Calculated properties

NaLiCl2 [No. 123], ion: Li, by: vacancy, directions: 1 by a learned potential (on structures that it relaxed and DFT didn't) → vacancy-mediated Li migration barrier (MLIP) 0.24 eV
ZnGaBO4 [No. 82] by HSE06 → magnetic moment per atom 0.0 μ_B/atom
TaNbB2O8 [No. 119] by r2SCAN (remark: without LO-TO splitting) → top zone-centre optical mode 995 cm-1
Rb2Te3 [No. 62] by r²SCAN+rVV10 → static relative permittivity 13
RaZn2P2 [No. 164] by r2SCAN → computed direct gap E_g^dir 1.03 eV
LuNiP [No. 187], wavelength: 633, thickness: 10 by PBE, from the optical spectrum → ħω_p (Drude) 4.37 eV
CaPd2Al3 [P6/mmm], wavelength: 633, thickness: 10 by PBE → smallest principal value of ħω_p 5.28 eV, optical reflectivity at a wavelength of 633 nm 55 %, −ε′/ε″ (633 nm) 0.44, lightness L* 77, a* value 0.00, colour coordinate b* 12
NaBiP2S6 [No. 7] by r²SCAN+rVV10 → E_f -0.6 eV per atom